Simulation summary

r²SCAN predicts that Mn6NiZnSn (space group P3m1) has a cohesive energy of 3.27 eV/atom and a states at Fermi level of 0.59 per eV per atom.